Calculated properties

Q: What does PBEsol+D3(BJ) give for Pb incorporated on the Ag sublattice (Pb<sub>Ag</sub>) in Ba<sub>4</sub>AgIn (P4/mmm, #123) (1 of 4 replaced)?
A: The density of states within about 0.4 eV of the Fermi level is 0.953 states/eV per atom.

Q: What does r²SCAN give for neutral antisite Rh on the Al sublattice (Rh<sub>Al</sub>) in Mg<sub>2</sub>Rh<sub>2</sub>Al (P4/mbm, #127) (40-atom supercell)?
A: The mean outward shift of the defect site's first shell of neighbours is 0.143 Å and the largest shift of a host atom is 0.145 Å.

Q: What does r²SCAN give for Bi<sub>3</sub>SbSi<sub>6</sub>S<sub>18</sub> (P3, #143)?
A: The volume is 27 Å³ per atom.

Task: estimate the r2SCAN+rVV10 result for V<sub>5</sub>Mo<sub>4</sub>Rh (P4/mmm, #123).
Answer: density of states within about 0.2 eV of the Fermi level 0.725 states/eV per atom

Task: estimate the HSE result for La incorporated on the Sc sublattice (La<sub>Sc</sub>) in scandium orthoaluminate perovskite (1 of 8 replaced) (remark: doubtful: it includes the strain energy of another functional's geometry).
Answer: substitution energy 1.3 eV

Task: estimate the HSE result for a (11-20)-oriented surface of FrNbF<sub>6</sub> (R-3, #148) (12.2 Å thick).
Answer: calculated band gap 7.4 eV

Task: estimate the GAM result for ordered In<sub>0.5</sub>Al<sub>0.5</sub>As<sub>0.5</sub>Sb<sub>0.5</sub> (Pmmn, #59).
Answer: density of states within about 0.2 eV of the Fermi level 0.411 states/eV per atom

Task: estimate the GGA-PBEsol result for W2Al (P-3m1).
Answer: elastic constant C13 122.8 GPa, elastic constant C33 473.6 GPa, elastic constant C44 80.19 GPa, Poisson's ratio (Hill average) 0.320, longitudinal speed of sound in a polycrystal 5.139 km/s and transverse speed of sound in a polycrystal 2.643 km/s

Task: estimate the rVV10 result for CdAt<sub>2</sub> (R-3m, #166).
Answer: mean electron effective mass 0.10 electron masses

Q: What does BEEF-vdW give for neutral C at an interstitial site (C<sub>i</sub>) in Zr<sub>10</sub>Si<sub>7</sub> (P-31m, #162) (silicon-rich, 34 atoms/cell) (remark: doubtful: it includes the strain energy of another functional's geometry)?
A: The formation energy is -0.8 eV.

Q: What does r²SCAN give for Au substituting for Ni in Cr3Ni (Pm-3n) (1 in 8)?
A: The substitution energy is 1.1 eV.

Q: What does HSE give for Ti8Al2CN5 (P-3m1)?
A: The formation energy is -1.5 eV per atom.

Task: estimate the r2SCAN-L result for the neutral Mg vacancy (V<sub>Mg</sub>) in MgCu<sub>2</sub> (P6<sub>3</sub>/mmc, #194) (36-atom supercell).
Answer: density of states within about 0.4 eV of the Fermi level 0.379 states/eV per atom

Q: What does optB86b-vdW give for W incorporated on the Mo sublattice (W<sub>Mo</sub>) in zirconium(IV) molybdate (ZrMo<sub>2</sub>O<sub>8</sub>) (C2/m, #12) (1 of 8 replaced) (remark: doubtful: it includes the strain energy of another functional's geometry)?
A: The substitution energy is -0.2 eV.

Q: What does rev-vdW-DF2 give for Cd incorporated on the Ag sublattice (Cd<sub>Ag</sub>) in Ca<sub>3</sub>Ag<sub>2</sub>Zn (C2/m, #12) (1 of 8 replaced) (remark: doubtful: it includes the strain energy of another functional's geometry)?
A: The substitution energy is 0.0 eV.

Q: What does r²SCAN give for Pt substituting for Ag (next to 10 Ag and 2 Ni) in NiAg8 (I4/mmm) (1 in 24)?
A: The density of states within about 0.4 eV of the Fermi level is 0.468 states/eV per atom.